Compound & Symmetry & System & Method & Result & measured \\
\hline
GaAlF4 & Cmcm & - & DFT (r2SCAN) & density ρ 3.29 g cm⁻³; cohesive energy of the solid 4.73 eV/atom & - \\
hashemite (barium chromate) & - & - & r²SCAN+U & density ρ 4.55 g cm⁻³; energy relative to the most stable decomposition products -171 meV/atom & density 4.5 g/cm³ (hashemite) \\
NiCoF₆ (nickel cobalt fluoride) & P2₁/c & - & r²SCAN+U & density ρ 4.15 g cm⁻³; energy relative to the most stable decomposition products 23 meV/atom & - \\
Hf₄N₅ (hafnium nitride) & I4/m & - & DFT (r2SCAN) & density ρ 11.53 g cm⁻³; cohesive energy of the solid 7.34 eV/atom; DOS(EF) 0.16 per eV per atom & - \\
CsTlO₂ (cesium thallium oxide) & R3̄m & - & r²SCAN+rVV10 & density ρ 8.52 g cm⁻³; energy relative to the most stable decomposition products 5 meV/atom; cohesive energy of the solid 3.35 eV/atom & - \\
CoIn3 & P42/mnm & - & DFT-PBE & density ρ 7.89 g cm⁻³; energy relative to the most stable decomposition products -20 meV/atom; cohesive energy of the solid 3.01 eV/atom; DOS(EF) 0.28 per eV per atom & - \\
Ni₂CuSi (nickel copper silicide) & Fm3̄m & - & DFT (r2SCAN) & density ρ 8.09 g cm⁻³; energy relative to the most stable decomposition products 65 meV/atom; cohesive energy of the solid 4.80 eV/atom; DOS(EF) 0.49 per eV per atom & - \\
monoclinic LiVO3 & C2/c & - & DFT (r2SCAN) & density ρ 3.03 g cm⁻³; energy relative to the most stable decomposition products -4 meV/atom; cohesive energy of the solid 5.48 eV/atom & density 3.005 g/cm³ (single crystal, Archimedes) \\
intermetallic TmMg₃ & P6₃/mmc & ISPIN = 1 & DFT (r2SCAN) & density ρ 4.14 g cm⁻³; DOS(EF) 0.808 per eV per atom & - \\
Zr6SnSb & Pm-3 & - & DFT (r2SCAN) & density ρ 7.36 g cm⁻³; energy relative to the most stable decomposition products 63 meV/atom; cohesive energy of the solid 5.43 eV/atom; DOS(EF) 1.27 per eV per atom & - \\
bismuth orthoborate & R3̄c & - & DFT (r2SCAN) & density ρ 6.81 g cm⁻³; energy relative to the most stable decomposition products 16 meV/atom; cohesive energy of the solid 5.34 eV/atom & - \\
Pb₂OF₂ & P4₂/mcm & - & r²SCAN+rVV10 & density ρ 7.80 g cm⁻³; energy relative to the most stable decomposition products 26 meV/atom; cohesive energy of the solid 4.20 eV/atom & Pb2OF2 (P42/nmc): density 8.16 g/cm³ (single crystal, measured density) \\
Sr₂Zn₂ZrN₄ (strontium zinc zirconium nitride) & R3̄m & - & DFT (r2SCAN) & density ρ 6.05 g cm⁻³; energy relative to the most stable decomposition products 21 meV/atom; cohesive energy of the solid 4.40 eV/atom & - \\
Na₂Ni₃O₆ (sodium nickel oxide) & Cm & - & r²SCAN+U & density ρ 4.61 g cm⁻³; energy relative to the most stable decomposition products 13 meV/atom & - \\
intermetallic TaTc₃ & Pm3̄m & ISPIN = 1 & DFT (r2SCAN) & density ρ 12.97 g cm⁻³; cohesive energy of the solid 6.65 eV/atom; DOS(EF) 1.075 per eV per atom & - \\
intermetallic Y₂In & P6₃/mmc & - & DFT (r2SCAN) & density ρ 5.70 g cm⁻³; energy relative to the most stable decomposition products -2 meV/atom; cohesive energy of the solid 4.04 eV/atom & - \\
calcium metaborate & Ama2 & - & DFT (r2SCAN) & density ρ 3.31 g cm⁻³; cohesive energy of the solid 6.53 eV/atom & CaB2O4 (calciborite, Pccn): density 2.89 g/cm³ (calculated from X-ray cell) \\
LiCr₂O₄ (lithium chromium oxide) & Fd3̄m & - & r²SCAN+U & density ρ 4.21 g cm⁻³; DOS(EF) 0.591 per eV per atom & - \\
palladium chloride & C2/m & - & optB86b-vdW & density ρ 4.22 g cm⁻³; energy relative to the most stable decomposition products 44 meV/atom & PdCl2 (rhombic, Pnnm): density 4 g/cm³ \\
Rb₃I (rubidium iodide) & Pm3̄m & - & rev-vdW-DF2 & density ρ 1.67 g cm⁻³; energy relative to the most stable decomposition products 200 meV/atom; DOS(EF) 0.74 per eV per atom & - \\
potassium monophosphide & P2₁2₁2₁ & - & DFT (r2SCAN) & density ρ 2.08 g cm⁻³; energy relative to the most stable decomposition products -7 meV/atom; cohesive energy of the solid 2.67 eV/atom & - \\
Ti₃Sn₂B₄ (titanium tin boride) & P6̄m2 & - & DFT-PBE & density ρ 6.08 g cm⁻³; energy relative to the most stable decomposition products 55 meV/atom; cohesive energy of the solid 5.98 eV/atom; DOS(EF) 0.25 per eV per atom & - \\
intermetallic HfRhAu & P4/nmm & - & DFT (r2SCAN) & density ρ 15.27 g cm⁻³; cohesive energy of the solid 5.80 eV/atom; DOS(EF) 0.51 per eV per atom & - \\
Cr3VO8 & Immm & - & DFT (r2SCAN) & density ρ 4.86 g cm⁻³; energy relative to the most stable decomposition products 26 meV/atom; cohesive energy of the solid 5.47 eV/atom; DOS(EF) 0.18 per eV per atom & - \\
LiSbBr₆ & R3̄ & - & r²SCAN+rVV10 & density ρ 4.46 g cm⁻³; cohesive energy of the solid 2.40 eV/atom & - \\
Cs3SeS2 & P-62m & - & DFT (r2SCAN) & density ρ 3.58 g cm⁻³; energy relative to the most stable decomposition products 11 meV/atom; cohesive energy of the solid 2.87 eV/atom & - \\
SrPdHfTe₃ (strontium palladium hafnium telluride) & Cmcm & - & r²SCAN+rVV10 & density ρ 7.77 g cm⁻³; energy relative to the most stable decomposition products 106 meV/atom; cohesive energy of the solid 4.57 eV/atom; DOS(EF) 0.17 per eV per atom & - \\
pyrite-type manganese disulfide & - & - & r²SCAN+rVV10 & density ρ 3.62 g cm⁻³; energy relative to the most stable decomposition products 62 meV/atom; cohesive energy of the solid 3.94 eV/atom & density 3.465 g/cm³ (pyrite type (C2)) \\
intermetallic Y₄Pd₃ & I4̄3d & - & DFT (r2SCAN) & density ρ 6.65 g cm⁻³; energy relative to the most stable decomposition products 55 meV/atom; cohesive energy of the solid 4.85 eV/atom; DOS(EF) 0.53 per eV per atom & - \\
NaCl-type neptunium bismuthide & - & - & DFT-PBE & density ρ 11.17 g cm⁻³; cohesive energy of the solid 3.81 eV/atom; DOS(EF) 1.88 per eV per atom & - \\
LiGaMo2O8 & P-1 & - & DFT-PBEsol & density ρ 4.24 g cm⁻³ & LiGaMo2O8 (phase not stated): density 4.13 g/cm³ (single crystal) \\
Cu₂ZnI₄ (copper zinc iodide) & P4̄2m & - & r²SCAN+rVV10 & density ρ 5.50 g cm⁻³; energy relative to the most stable decomposition products 14 meV/atom; cohesive energy of the solid 2.64 eV/atom & - \\